crystal & space group & functional & remark & formation enthalpy [eV/atom] \\
\hline
CoNi$_3$Cu$_2$ & P2/m & RPA@PBEsol & doubtful: it includes the strain energy of another functional's geometry & 0.04 \\
Ta$_2$VN$_3$ & P$\bar{6}$2c & r2SCAN+SOC & - & -1.26 \\
TiCrSn$_2$O$_8$ & Immm & HSE06 & doubtful: it includes the strain energy of another functional's geometry & -2.10 \\
YPdAs & P6$_3$mc & optB88-vdW & - & -1.18 \\
InGa$_5$PAs$_5$ & P3m1 & HSE06 & - & -0.42 \\
Ga$_2$SbTe$_2$Se$_2$ & Cm & PET-MAD-S 1.6 (machine-learned potential) & - & -0.33 \\
PbSi$_2$Ge & Cm & PET-OMAD-S (machine-learned potential) & - & 0.26 \\
Sn2HfTe6 & C2/m & optB86b-vdW & doubtful: it includes the strain energy of another functional's geometry & -0.31 \\
Ga$_3$AlPSb$_3$ & Cm & r2SCAN & - & -0.28 \\
Li$_2$TlRhO$_4$ & P2/m & r2SCAN+D3(BJ)-ATM & doubtful: it includes the strain energy of another functional's geometry & -1.33 \\
Ga$_2$AlAsSb$_2$ & P3m1 & TM & doubtful: the cell isn't fully relaxed & -0.12 \\
Ca$_4$Au$_4$Bi$_3$As & Imm2 & r2SCAN+SOC & doubtful: it includes the strain energy of another functional's geometry & -0.76 \\